Q: What does rev-vdW-DF2 give for a 6-layer stack of MoS2 in AbA BcB CaC BcB CaC AbA stacking (sites lettered from the bottom, anions in capitals) (remark: not checked against measurements)?
A: The difference in mean electrostatic potential at the atomic sites (layer 2 minus layer 1, counted from the bottom) is -53.1 mV, the difference in mean electrostatic potential at the atomic sites (layer 3 minus layer 2, counted from the bottom) is -61.5 mV, the difference in mean electrostatic potential at the atomic sites (layer 4 minus layer 3, counted from the bottom) is 60.5 mV, the difference in mean electrostatic potential at the atomic sites (layer 5 minus layer 4, counted from the bottom) is -62.3 mV and the difference in mean electrostatic potential at the atomic sites (layer 6 minus layer 5, counted from the bottom) is -71.5 mV.